DFT results

In experiments on SrLaAlO4 (tetragonal, K2NiF4 type, I4/mmm), the static permittivity is 16.7 (one of two listed values). r²SCAN predicts that tetragonal SrLaAlO₄ (space group I4mm, no. 107) has a total (electronic + ionic) dielectric constant of 20.